[MACE-MPA-0 (machine-learned potential)] Ta2Mo2CN [No. 164]: elastic tensor component C44 = 38.67 GPa, ν_VRH = 0.384, longitudinal sound velocity vl (polycrystalline) = 5.525 km/s, transverse acoustic velocity vT in polycrystalline form = 2.400 km/s, θD from the mean sound velocity = 342.3 K
[HSEsol] CaS2C2O6F6 [No. 148], free-standing 2D crystal, 1 layer: calculated band gap = 8.53 eV
[r2SCAN+rVV10] W2SeTe3 [No. 187], Bi on the W site (site 1 of 3), 1 in 12: a = 3.560 Å, c-axis length = 27.61 Å, ⟨d⟩ from the doped site to its 6 NNs = 2.873 Å, volumetric strain based on volume per atom = 3.798 %
[r²SCAN] Ti-Co-Al compound TiCo6Al5 [No. 65], (010) facet, 6.0 Å film: mean NN distance = 2.432 Å, z_max − z_min of the slab's atomic positions = 4.152 Å, shortest interatomic contact = 2.398 Å
[GGA-PBEsol] LiLuSTe [P3m1], (11-20) surface, 6.1 Å film: surface formation energy = 0.69 J/m2
[GGA-PBEsol] Y-Sc compound YSc8 [No. 139], (110) facet, 20.7 Å film: calculated band gap = 0.00 eV
[HSE] CaRuO3 [Pnma], (001) surface, 10.6 Å film: net magnetic moment μ = 0.40 μB per atom
[N12] CuAlSTe [No. 24], Sn on the Al site, 1 in 8: calculated maximum gap around the Fermi energy = 0.347 eV, calculated E_LUMO − E_HOMO = 0.000 eV
[HISS] Co-Pt-Cu compound Co2Pt2Cu3 [No. 12], (100) facet, 10.2 Å film: net magnetic moment μ = 0.78 μB per atom
[GGA-PBEsol] lanthanum disilicate [No. 1], F on the O site (site 11 of 14), 1 in 28 (remark: doubtful): substitution energy = 2.26 eV
[MACE-MPA-0 (machine-learned potential)] Co-Ag-Al compound CoAg3Al3 [No. 160], (11-20) facet, 5.7 Å film: surface formation energy = 0.89 J/m2
[GGA-PBEsol] ScRu2CoGa4 [R-3m], (11-20) surface, 6.4 Å film: work function = 4.44 eV
[PET-OMAD-S+D3(BJ) (machine-learned potential)] calcium manganese rhenium oxide (Ca2MnRe3O16) [No. 8]: bulk elastic modulus = 23 GPa
[mBJ] In2Al4AsSb5 [No. 1], Mg on the In site (next to 1 As and 3 Sb), 1 in 4: calculated maximum gap around the Fermi energy = 0.841 eV, calculated E_LUMO − E_HOMO = 0.000 eV
[r²SCAN] yttrium tetraboride [No. 127], Sc on the Y site, 1 in 8: electronic DOS in a window of about ±0.4 eV centered on the Fermi energy = 0.114 states/eV per atom
[HSE] Y6AsSe5 [C2/m]: electronic DOS in a window of about ±0.4 eV centered on the Fermi energy = 0.393 states/eV per atom
[GGA-PBEsol] Pd2Ni2AsP [No. 99]: cell volume per atom = 13.2 Å³/atom
[GGA-PBEsol] Ta-W compound Ta2W3 [No. 166], (11-20) facet, 9.0 Å film: surface formation energy = 3.26 J/m2
[r²SCAN] copper germanium sulfide [No. 44], Pt on the Ge site, 1 in 5: a = 3.765 Å, b-axis lattice constant = 11.05 Å, c-axis length = 5.259 Å, ⟨d⟩ from the doped site to its 4 NNs = 2.322 Å, volumetric strain based on volume per atom = -0.373 %
[r²SCAN] ScPt5As [P4/mmm]: a = 4.010 Å, c-axis length = 7.056 Å, mass density = 16.03 g/cm^3, mean NN distance = 2.615 Å, mean bond length at the As site for 8-fold coordination = 2.535 Å
[PET-OMAD-S (machine-learned potential)] rubidium technetium fluoride (Rb2TcF6) [No. 164], neutral native Tc interstitial, 27-atom cell, from the pure elements: defect formation energy = 1.88 eV
[SevenNet-l3i5 (machine-learned potential)] NbCo6Al5 [Cmmm], (010) surface, 18.3 Å film: surface formation energy = 1.79 J/m2
[rev-vdW-DF2] Sb2STe2 [No. 10], free-standing 2D crystal, 2 layers: conduction band minimum below the vacuum level = 4.86 eV
[r²SCAN] cadmium metastannate [No. 161]: bulk elastic modulus = 175 GPa [lab value: CdSnO3 (phase not stated): bulk modulus = 185 GPa]